Computed values

[optB88-vdW//rev-vdW-DF2] reaction cyclo[CH2CH2CH2CH2CHCH]* → cyclo[CH2CH2CH2CHCHCH]* + H* on Al-terminated Al3Ti(110) (remark: not checked against measurements): energy change of the surface reaction, each species adsorbed on its own = 0.17 eV
[HSE06-D3(BJ)//r2SCAN+rVV10] hydrogen-passivated silicon (001) 2×1 surface having SB steps without rebonded edge atoms, reaction Ge2H6(g) + H* → GeH3* + GeH4(g) (exchange with a surface group; the molecule's Ge atom gives one of its own H atoms to the leaving group, and takes the surface's) at a surface Si atom at a step's edge, in-plane supercell area 4.73 nm² (remark: not checked against measurements): adsorption energy before reaction, E(adsorbed) − E(separated) = -0.47 eV, E_rxn (separated products vs. separated reactants) = -0.13 eV, pre-desorption reaction energy, from separated reactants to adsorbed products = -0.43 eV, energy required to desorb the gaseous product = 0.30 eV
[rev-vdW-DF2] reaction between surface-bound HI and O that leaves OH and I adsorbed on a PtSi(011) surface terminated by silicon (axis lengths b < a < c) (remark: not checked against measurements; the surface itself rearranges): energy change of the surface reaction, each species adsorbed on its own = -2.38 eV
[r2SCAN+rVV10//rev-vdW-DF2] the reaction Ir(MeCp)(cod)* → Ir(cod)* + (MeCp)* on Ir(211), cod: 1,5-cyclooctadiene (remark: the same calculation in rev-vdW-DF2 missed its lab check): energy barrier for the surface reaction from the adsorbed initial state = 0.26 eV, transition-state energy relative to the gas-phase reactant = -4.81 eV
[r2SCAN] amorphous In-Ga oxide (In:Ga = 1:1), O atom (bonded to 1 In and 2 Ga; 3.55 Å from the defect) at interstitial H (charge -1; as a hydroxyl; nearest metals Ga at 2.4 Å, Ga at 2.5 Å, In at 2.7 Å, In at 2.7 Å and Ga at 2.7 Å) (remark: not checked against measurements; a learned potential made the glass; metals trap two of the electrons, and in HSE06 such forms are almost never as stable as charge +1; includes a lasting rearrangement of the glass; without the cell's charged background, about 0.2 eV higher per unit of positive charge; with the core hole its sign may differ): O 1s BE shift (initial state only) vs. mean O BE of the defect-free film = 0.12 eV, change in the atom's initial-state O 1s binding energy on introducing the defect = 0.17 eV
[ωB97M-V//r2SCAN+rVV10] amorphous HfO2 with a surface OH concentration of 6.7 per nm², reaction O-H* + HfCl4 → O-HfCl3* + HCl (first ligand exchange), in-plane supercell area 1.19 nm² (remark: not checked against measurements; one patch of a glass that a learned potential made): adsorption energy before reaction, E(adsorbed) − E(separated) = -3.01 eV, E_rxn (separated products vs. separated reactants) = -1.65 eV, pre-desorption reaction energy, from separated reactants to adsorbed products = -1.92 eV, energy required to desorb the gaseous product = 0.27 eV
[r2SCAN+rVV10] B4-type AlN with 16.7% of its cation sites occupied by Sc, columnar dopant ordering along the c axis, Al40Sc8N48 supercell, cell shape and volume relaxed to zero stress: effective number of nearest neighbors of Al = 4.0, average length of bonds to Al = 1.895 Å, effective number of nearest neighbors of Sc = 4.0, average length of bonds to Sc = 2.079 Å, effective number of nearest neighbors of N = 3.9, average length of bonds to N = 1.913 Å
[RPBE on rescaled rev-vdW-DF2 geometries] interstitial H atom in the subsurface layers of the Ni/Si-terminated NiSi(010) slab, axes b < a < c, 1.7 H atoms/nm², most stable site 2.15 to 4.3 Å deep (remark: the same calculation in rev-vdW-DF2 missed its lab check on pure metals): absorption energy per H atom with respect to H2 gas (negative when exothermic) = 1.04 eV, energy relative to the adsorbed state H* = 1.38 eV
[r2SCAN + T-matrix and Boltzmann transport] β-Ga2O3 [C2/m], C atom occupying an O lattice site, three-coordinate oxygen site adjoining two Ga-centered tetrahedra, defect charge +4, carbon displaced on relaxation, akin to a vacancy-interstitial complex, scattering by free carriers excluded, 1 × 10^20 defects per cm³, averaged over crystal directions (remark: this method missed its lab check on dopants that give free carriers; rough, as a distortion around the defect is nearly unstable): lattice thermal conductivity κL at 300 K in the mass-only approximation for defect scattering = 18.7 W m⁻¹ K⁻¹
[PBEsol] rutile TiO2 with 2 Dy for Ti and 1 O vacancy in 12 formula units, lowest arrangement found, stress-free, space group P1 (remark: not checked against measurements; the rutile cell is partly reconstructed; the rutile cell can't hold a distortion that may lower it): lowest Γ-point optical phonon frequency (35-atom cell, no LO-TO splitting) = 40 1/cm, highest Γ-point optical phonon frequency (35-atom cell, without LO-TO splitting) = 830 1/cm
[r2SCAN+rVV10] β-ZrF4 (-111) surface, top Zr atom (originally bonded to 6 F) carrying 1 Br (the surface has 1 F fewer), 1.80 nm² slab cell: Bader net atomic charge (NAC) of Zr = 2.76 e, displacement of the Zr atom toward the vacuum = 0.01 Å, shortest bond length between the Zr atom and the surface = 1.99 Å, number of surface atoms still bonded to the Zr atom = 5
[ωB97M-V//r2SCAN+rVV10] surface-fluorinated α-Al2O3(0001), 10.2 F nm⁻², reaction Al* + 3 F* + SiBr4(g) → Al vacancy + AlF2Br(g) + SiFBr3(g) at a top Al atom (originally bonded to 3 F and 3 O), reconstructed surface, 1.37 nm² cell (remark: r2SCAN+rVV10 missed its lab check on which materials etch; the starting site has a lower form; the surface has many rebuilt forms, and lower ones may exist): overall reaction energy per removed atom = 4.26 eV
[PBEsol] Mn on the W site at the coincidence interface between tetragonal WSi2(110) and Ti-terminated TiN(111), 1 solute per 0.71 nm², 4:9 surface unit cell match, twist angle 0.2°, TiN strain 1.2% and 0.4% (remark: the same calculation in r2SCAN missed its lab check; an idealized interface, with no sites tried inside the TiN; the conductor would break within itself first): change in ideal work of separation per segregant atom, Rice-Wang thermodynamic model, segregant on the WSi2 fracture surface (negative if embrittling) = -0.38 eV
[r2SCAN] amorphous InGaZnO4 of low density (5.53 g/cm³), 24 In atoms, defect-free, quenched sample 3 (remark: not checked against measurements; a learned potential made the glass): mean initial-state ΔEB(In 1s) for the 9 sites with In–O coordination number 5 (zero at the mean of all In sites) = 0.02 eV, mean initial-state ΔEB(In 1s) for the 13 sites with In–O coordination number 6 (zero at the mean of all In sites) = -0.07 eV
[PBE0-D3(BJ) on r2SCAN+rVV10 geometries] sp²-bonded a-BN, one H2 molecule, single-cell bottleneck, center-to-nearest-atom distance 1.6 Å in the pristine glass, closest approach 1.50 Å between H and N (remark: not checked against measurements; the glass is a bond-switching model; for the intact gas, which may also react with the glass; the gas reacts beyond the saddle): activation energy of permeability (peak of the lowest-barrier path across the glass, gas-phase reference) = 2.09 eV, migration barrier from the lowest-energy site to the highest saddle point on the most favorable path through the glass = 2.25 eV
[r2SCAN] amorphous In-Ga-Zn oxide (In:Ga:Zn = 10:1:1), O atom (bonded to 3 In and 1 Zn; 3.02 Å from the defect) at interstitial H (charge -1; as a hydroxyl; nearest metals In at 2.6 Å, In at 2.7 Å, In at 2.7 Å, In at 2.8 Å and In at 2.9 Å) (remark: such values missed their lab check; a learned potential made the glass; it may ionize in a larger cell; metals trap two of the electrons, and in HSE06 such forms are almost never as stable as charge +1): C_Q (e²qQ/h) of ¹⁷O = -2.85 MHz, ηQ = 0.58